Simulation summary

1. K₄PbO₄ in P1̄: r2SCAN first-neighbor distance r(Pb–O) 2.07 Å, first-neighbor distance r(K–O) 2.61 Å
2. barium metaborate in Pbcn: r2SCAN + spin-orbit coupling energy separation of the spin-split valence bands 0.00 meV, α (VB spin splitting) 0.00 eV Å, conduction band spin-splitting energy 0.00 meV, k-linear conduction-band spin-splitting coefficient 0.00 eV Å
3. HoBi2O4Cl in P4/mmm: r2SCAN O 2p PDOS per atom integrated over occupied states 5.0, O 2p-band center vs. VBM (occupied states) -2.31 eV, Cl 3p PDOS per atom integrated over occupied states 5.6, Cl 3p-band center vs. VBM (occupied states) -2.01 eV
4. LaCu₂AlSn in P4/nmm: r2SCAN CIE 1976 lightness 74, CIE a* 1, colour coordinate b* -1, chroma (C*ab) 1